monoclinic Al4SrO7 (space group C2/c, monoclinic), Cu-for-Al substitution (Cu(Al)) (site 2 of 2), 1 of 16 replaced by GGA-PBEsol => net spin magnetization integrated over the cell 2 μB, maximum local spin moment 0.878 μB